Compound  System  Theory  Remark  Result
Mn substituting for Ru at the coincidence interface of RuAl(110) with N-terminated TiN(111)  one solute per 1.64 nm² of interface, lattice-matched at 13:21 surface cells with a 11.3° twist, mismatch strain of 1.7% and -1.2% taken up by TiN  r²SCAN  not checked against measurements; an idealized interface, with no sites tried inside the TiN; the host has moments that may be an artifact  FS segregation energy on the TiN side of the fracture with respect to substitutional solute in bulk RuAl (negative favors segregation) -0.91 eV
Mn substituting for Al at the metastable form of the coincidence interface of RuAl(110) with O-terminated α-quartz SiO2(0001)  one solute per 1.26 nm² of interface, lattice-matched at 10:6 surface cells with a 0° twist, mismatch strain of 1.1% and -1% taken up by SiO₂  r²SCAN  not checked against measurements; an idealized interface, with no sites tried inside the SiO2; the partner has distorted; the clean interface may be only metastable; the host has moments that may be an artifact; the interface was relaxed in a higher electronic state; the conductor would break within itself first; the fracture surfaces are metastable; the bare oxygen-rich face may have a lower form  free-surface segregation energy from a substitutional site in bulk RuAl (negative if bound), solute on the RuAl fracture surface -0.26 eV